Crystal; System; Theory; Remark; Result
methylated silica glass (SiCOH) with three Si atoms for every two methyl groups (simulation cell Si27C18O45H54); reaction Si-O + H2 → Si-H + H-O of one molecule with one Si-O bond, at one 1.64 Å bond picked as typical, with the attacked Si bonded to 3 O and 1 C, and the leaving O to 2 Si at an angle of 138° to the bond, in the product; r2SCAN+rVV10; the glass is a bond-switching model; "Si–O distance (attacked atom to leaving atom) 3.67 Å; interatomic distance from the attacked Si center to the attacking H of the reacting molecule 1.49 Å; internuclear distance r between the attacking and transferred H atoms of the molecule 1.87 Å; distance between the leaving O and the transferred H 0.97 Å"
amorphous phase of Al2SiO5; reaction Si-O + NH3 → Si-NH2 + H-O of one molecule with one Si-O bond, at one 1.57 Å bond picked as typical, with the attacked Si bonded to 4 O, and the leaving O to 1 Si and 1 Al at an angle of 162° to the bond, with the molecule beside it, before it reacts; r2SCAN+rVV10; "a learned potential made the glass; other bonds change too"; "Si–O distance (attacked atom to leaving atom) 1.57 Å; Si(attacked)–N(molecule) distance 3.72 Å; separation between the incoming molecule's N and the transferred H 1.04 Å; distance between the leaving O and the transferred H 3.38 Å"
amorphous phase of Si2N2O; reaction Si-O + HCl → Si-Cl + H-O of one molecule with one Si-O bond, at one 1.63 Å bond picked for a low transition state, with the attacked Si bonded to 3 O and 1 N, and the leaving O to 2 Si at an angle of 122° to the bond, in the product; r2SCAN+rVV10; "a learned potential made the glass; the attacked bond doesn't fully break"; "Si–O distance (attacked atom to leaving atom) 1.93 Å; Si(attacked)–Cl(molecule) distance 2.11 Å; separation between the incoming molecule's Cl and the transferred H 2.50 Å; distance between the leaving O and the transferred H 0.99 Å"
amorphous SiO2 of ordinary density, built by bond switching; reaction Si-O + NH3 → Si-NH2 + H-O of one molecule with one Si-O bond, at one 1.62 Å bond picked as typical, with the attacked Si bonded to 4 O, and the leaving O to 2 Si at an angle of 157° to the bond, in the product; r2SCAN+rVV10; the glass is a bond-switching model; "Si–O distance (attacked atom to leaving atom) 2.91 Å; Si(attacked)–N(molecule) distance 1.69 Å; separation between the incoming molecule's N and the transferred H 3.51 Å; distance between the leaving O and the transferred H 0.97 Å"
OSG network (SiCOH) of composition Si32C16O48H32 whose bridging units are 25% CH2; reaction Si-O + NH3 → Si-NH2 + H-O of one molecule with one Si-O bond, at one 1.62 Å bond picked for a low transition state, with the attacked Si bonded to 4 O, and the leaving O to 2 Si at an angle of 135° to the bond, in the product; r2SCAN+rVV10; the glass is a bond-switching model; "Si–O distance (attacked atom to leaving atom) 3.17 Å; Si(attacked)–N(molecule) distance 1.71 Å; separation between the incoming molecule's N and the transferred H 1.71 Å; distance between the leaving O and the transferred H 0.99 Å"
fluorinated silicate glass (SiOF) containing 7 at.% F (Si36F8O68 cell); reaction Si-O + HCl → Si-Cl + H-O of one molecule with one Si-O bond, at one 1.59 Å bond picked as typical, with the attacked Si bonded to 1 F and 3 O, and the leaving O to 2 Si at an angle of 153° to the bond, at the transition state; r2SCAN+rVV10; "the glass is a bond-switching model; the attacked bond doesn't fully break"; "Si–O distance (attacked atom to leaving atom) 1.79 Å; Si(attacked)–Cl(molecule) distance 2.31 Å; separation between the incoming molecule's Cl and the transferred H 2.17 Å; distance between the leaving O and the transferred H 1.00 Å"
amorphous phase of Hf2Si2O5N2; reaction Si-O + HF → Si-F + H-O of one molecule with one Si-O bond, at one 1.68 Å bond picked as typical, with the attacked Si bonded to 2 O and 2 N, and the leaving O to 1 Si and 2 Hf at angles of 92° and 127° to the bond, with the molecule beside it, before it reacts; r2SCAN+rVV10; a learned potential made the glass; "Si–O distance (attacked atom to leaving atom) 1.69 Å; Si(attacked)–F(molecule) distance 3.03 Å; separation between the incoming molecule's F and the transferred H 1.03 Å; distance between the leaving O and the transferred H 3.27 Å"
Si32P4O74 supercell representing PSG with Si/P = 8; reaction Si-O + HCl → Si-Cl + H-O of one molecule with one Si-O bond, at one 1.63 Å bond picked for a low transition state, with the attacked Si bonded to 4 O, and the leaving O to 2 Si at an angle of 137° to the bond, in the product; r2SCAN+rVV10; the glass is a bond-switching model; "Si–O distance (attacked atom to leaving atom) 3.22 Å; Si(attacked)–Cl(molecule) distance 2.04 Å; separation between the incoming molecule's Cl and the transferred H 3.02 Å; distance between the leaving O and the transferred H 0.98 Å"